Computed values

PBEsol+D3(BJ) gives the HgSnS (010) surface (space group P21/m) (film thickness 6.0 Å) (remark: doubtful) an IP of 4.9 eV.

DFT (LDA) gives the (010) surface of YHOSe (space group P21/m) (17.8 Å film) an IP of 5.0 eV.